Simulation summary

DFT-HSE06 predicts that an Al–vacancy defect pair (Al_Y–V_O) in cubic yttrium(III) oxide (charge -1, spin 1/2, on the Y site with 6 O at a mean 2.28 Å, about C1 symmetry, nucleus: O with 1 Al at 1.80 Å and 3 Y at 2.30 to 2.39 Å, 4.39 Å from the atom with the most spin) has a ¹⁷O isotropic hyperfine coupling constant of -14.3 MHz, an anisotropic ¹⁷O hyperfine coupling constant b (A∥ = a + 2b) of -3.94 MHz, a Voronoi atomic spin population ρ of 0.025 electrons, an integrated s spin density inside the atomic PAW sphere of 0.002 electrons and a PAW-sphere p spin population of the atom of 0.013 electrons.
PBEsol on HSE06 geometries predicts that a W–vacancy defect pair (W_In–V_Ga) in IGZO (space group No. 10) (Ga and Zn ordered in rows, charge -1, spin 1/2, on the In site with 6 O at a mean 2.19 Å, about C1 symmetry, nucleus: O with 1 W at 1.98 Å, 1 Zn at 2.08 Å and 2 In at 2.22 to 2.23 Å, 1.98 Å from the atom with the most spin) (remark: sensitive to the k-mesh) has a ¹⁷O isotropic hyperfine coupling constant of -5.01 MHz, an anisotropic ¹⁷O hyperfine coupling constant b (A∥ = a + 2b) of -5.54 MHz, a ¹⁷O quadrupole coupling constant of 0.92 MHz and a Voronoi atomic spin population ρ of 0.048 electrons.
r2SCAN on HSE06 geometries predicts that a F–F defect pair (F_O–F_O) in magnesia (space group No. 225) (charge +1, spin 1/2, about D2h symmetry, nucleus: O with 6 Mg at 2.10 Å, 4.77 Å from the atom with the most spin, mean of 2 alike) (remark: this charge is never the stable one; in a test radical the isotropic part was over 25% off the all-electron value) has a ¹⁷O isotropic hyperfine coupling constant of -14.7 MHz and an anisotropic ¹⁷O hyperfine coupling constant b (A∥ = a + 2b) of -0.30 MHz.
DD-PBE0 on HSE06 geometries predicts that a Hf–Li defect pair (Hf_Si–Liᵢ) in α-quartz silicon dioxide (space group No. 154) (charge 0, spin 1/2, about C2 symmetry, nucleus: O with 2 Si at 1.60 to 1.62 Å, 4.03 Å from the atom with the most spin, mean of 2 alike) (remark: this charge is never the stable one) has a ¹⁷O isotropic hyperfine coupling constant of -2.44 MHz, an anisotropic ¹⁷O hyperfine coupling constant b (A∥ = a + 2b) of -0.29 MHz, a ¹⁷O quadrupole coupling constant of -5.21 MHz and a Voronoi atomic spin population ρ of 0.005 electrons.
PBEsol on HSE06 geometries predicts that a N–H defect pair (N_O–Hᵢ) in θ-aluminium oxide (space group No. 12) (charge +1, spin 1/2, on the O site with 3 Al at a mean 1.79 Å, about C1 symmetry, nucleus: O with 3 Al at 1.75 to 1.88 Å, 2.84 Å from the atom with the most spin) (remark: this charge is never the stable one) has a ¹⁷O isotropic hyperfine coupling constant of -1.20 MHz, an anisotropic ¹⁷O hyperfine coupling constant b (A∥ = a + 2b) of -2.94 MHz, a ¹⁷O quadrupole coupling constant of 2.73 MHz and a Voronoi atomic spin population ρ of 0.016 electrons.
DFT-HSE06 gives a Mg–Ga defect pair (Mg_Ga–Gaᵢ) in β-gallia (space group No. 12) (charge +1, spin 1/2, on the Ga site with 6 O at a mean 2.00 Å, about C1 symmetry, nucleus: O with 3 Ga at 1.82 to 1.84 Å, 1.82 Å from the atom with the most spin) (remark: this charge is never the stable one) a ¹⁷O isotropic hyperfine coupling constant of -88.3 MHz, an anisotropic ¹⁷O hyperfine coupling constant b (A∥ = a + 2b) of -7.96 MHz, a ¹⁷O quadrupole coupling constant of 6.20 MHz, an EFG asymmetry (Vxx − Vyy)/Vzz of 0.01, a Voronoi atomic spin population ρ of 0.057 electrons and an integrated s spin density inside the atomic PAW sphere of 0.010 electrons.
PBEsol on HSE06 geometries gives Sr on Hf's site next to Ta on Hf's site in HfO2 (space group Pca21) (charge -2, spin 1/2, about C1 symmetry, nucleus: O with 1 Ta at 2.05 Å and 2 Hf at 2.12 to 2.16 Å, 2.05 Å from the atom with the most spin) (remark: the electron may be partly the host's own) a ¹⁷O isotropic hyperfine coupling constant of 3.96 MHz, an anisotropic ¹⁷O hyperfine coupling constant b (A∥ = a + 2b) of -3.64 MHz, a ¹⁷O quadrupole coupling constant of 2.25 MHz and a Voronoi atomic spin population ρ of 0.042 electrons.
DD-PBE0 on HSE06 geometries predicts that a Nb–Y defect pair (Nb_Zr–Y_Zr) in monoclinic zirconium oxide (charge -1, spin 1/2, about C1 symmetry, nucleus: O with 3 Zr at 2.16 to 2.27 Å and 1 Nb at 2.17 Å, 2.17 Å from the atom with the most spin) has a ¹⁷O isotropic hyperfine coupling constant of 1.47 MHz, an anisotropic ¹⁷O hyperfine coupling constant b (A∥ = a + 2b) of -3.01 MHz, a ¹⁷O quadrupole coupling constant of -0.99 MHz and a Voronoi atomic spin population ρ of 0.027 electrons.